Computed values

According to r2SCAN meta-GGA, K2(HF)4(HF2)F [P21/c] has a mean K on-site force constant of 44 N/m, a mean H on-site force constant of 169 N/m and a mean F on-site force constant of 183 N/m.

According to HSE06+SOC, holes in Ba3MgSi2O8 [P-3] has a Seebeck coefficient S at T = 300 K and doping concentration 1e+18 cm⁻³ of 717 μV K⁻¹, a Seebeck coefficient S at T = 300 K and doping concentration 1e+19 cm⁻³ of 519 μV K⁻¹, a Seebeck coefficient S at T = 300 K and doping concentration 1e+20 cm⁻³ of 321 μV K⁻¹ and a Seebeck coefficient S at T = 300 K and doping concentration 1e+21 cm⁻³ of 132 μV K⁻¹.

According to r2SCAN meta-GGA, LaAcO2Te [I4mm] has a phonon cutoff frequency of 512 cm⁻¹, a highest Γ-point LO phonon wavenumber of 512 cm⁻¹, an arithmetic mean of the phonon frequencies of 206 cm⁻¹, a Debye temperature from the first moment of the phonon density of states of 395 K, a largest gap in the phonon spectrum of 67 cm⁻¹ and an E_ZPE of 38.3 meV/atom.

At the r²SCAN and r²SCAN+rVV10 level, CIPS (CuInP2S6) [Cc] (remark: signs depend on the cell's orientation) shows a bare electronic contribution to r33 of 1.50 pm/V, a bare electronic contribution to r31 of 0.09 pm/V, a bare electronic contribution to r53 of 0.05 pm/V, a bare electronic contribution to r51 of 0.35 pm/V, a bare electronic contribution to r42 of 0.39 pm/V and a bare electronic contribution to r23 of 0.25 pm/V.

At the r2SCAN meta-GGA level, Sr2MnZrS5 [Cmc21] shows a spontaneous polarization of 29.8 μC cm⁻², an upper-bound estimate of the polarization reversal barrier Eb of 41.0 meV/atom, a polar well depth ΔE per atom (upper bound) of 41.0 meV/atom, an intrinsic coercive field Ec (upper bound) of 45.5 MV/cm and an energy of the nonpolar reference structure relative to the polar phase of 41.0 meV/atom.

According to r²SCAN and PBEsol+U, tetragonal Cu2FeGeS4 [I-42m] has a high-frequency dielectric constant of 10.3, an ionic dielectric constant ε_ion of 1.43, an index of refraction of 3.20, an optical birefringence of 0.117, a reflectivity below the band gap of 0.275 and an αel of 26.6 Å³ per formula unit.

According to r²SCAN+rVV10, GaS [R3m] (at 600 K) has a median phonon group velocity (heat-carrying modes, minimum-κ direction) of 1.5 km/s and a median relaxation time τ of the heat carriers in the most thermally resistive direction of 39 ps.

According to r²SCAN+U, MnV2TeO7 [P-1] (at 300 K) has a cubic force at classical thermal amplitudes (% of harmonic) of 15, a percent of heat-carrying phonon scattering due to four-phonon processes of 5 and a percentage of κ_lat carried by phonon coherences of 7.

According to r²SCAN+rVV10, tetragonal KNdTe4 [P4/nbm] (remark: 4f levels left out) has a theoretical lowest direct bandgap of 1.21 eV, a theoretical band gap with SOC of 0.38 eV and a theoretical Eg^dir (with SOC) of 1.15 eV.

At the HSE06+SOC level, holes in SrZnSbF [P4/nmm] shows a peak τ-scaled power factor σS²/τ at 300 K of 13 ×10¹⁰ W/(m K² s), a peak τ-scaled power factor σS²/τ at 600 K of 35 ×10¹⁰ W/(m K² s) and a peak τ-scaled power factor σS²/τ at 900 K of 58 ×10¹⁰ W/(m K² s).

At the r²SCAN+SOC level, tetragonal LiSi [I4_1/a] (remark: The undoped crystal's own electrons and holes change the coefficient by 10 μV/K or more up to 10¹⁹ per cm³ at 300 K, up to 10²⁰ at 600 K and up to 10²⁰ at 900 K, and the second set's often at heavier doping and lower temperature too. Those values, of which some even have their sign reversed, hang on the gap, and on giving electrons and holes the same relaxation time. r2SCAN usually makes a gap too narrow. HSE06 gives these bands a gap of 0.23 eV) shows a σa/τ (undoped, 300 K) of 0.78 ×10¹⁸ per Ω m s, a σa/τ (undoped, 600 K) of 3.5 ×10¹⁸ per Ω m s, a σa/τ (undoped, 900 K) of 8.2 ×10¹⁸ per Ω m s, an intrinsic electrical conductivity in the c direction divided by the relaxation time at 300 K of 0.58 ×10¹⁸ per Ω m s, an intrinsic electrical conductivity in the c direction divided by the relaxation time at 600 K of 2.7 ×10¹⁸ per Ω m s and an intrinsic electrical conductivity in the c direction divided by the relaxation time at 900 K of 7.2 ×10¹⁸ per Ω m s.

According to r2SCAN meta-GGA, the Se 3d core level of orthorhombic Sb2Se3 (reference: 2H-NbSe2, in space group 194) has a binding energy below the valence band edge of 53.23 eV, a core-level ΔEb of 0.13 eV, an initial-state shift of 0.04 eV and a final-state screening contribution to the chemical shift of 0.09 eV.

At the r2SCAN meta-GGA level, tetragonal ScNi2Si2 [I4/mmm] shows a resistivity ρ at 300 K of 16.0 micro-ohm cm.

According to r2SCAN meta-GGA, rhombohedral Zn2ScSbO6 [R3] has a mean Zn on-site force constant of 147 N/m, a mean Sc on-site force constant of 241 N/m, a mean Sb on-site force constant of 579 N/m and a mean O on-site force constant of 215 N/m.

According to HSE06+SOC, tetragonal SrZnPF [P4/nmm] has an intrinsic carrier density at 900 K of 2.4e+15 per cm³.

At the r²SCAN+SOC level, electron transport in monoclinic BaCaGeS4 [P2_1/m] shows a Seebeck coefficient S at T = 300 K and doping concentration 1e+18 cm⁻³ of -515 μV K⁻¹, a Seebeck coefficient S at T = 300 K and doping concentration 1e+19 cm⁻³ of -322 μV K⁻¹, a Seebeck coefficient S at T = 300 K and doping concentration 1e+20 cm⁻³ of -164 μV K⁻¹ and a Seebeck coefficient S at T = 300 K and doping concentration 1e+21 cm⁻³ of -62 μV K⁻¹.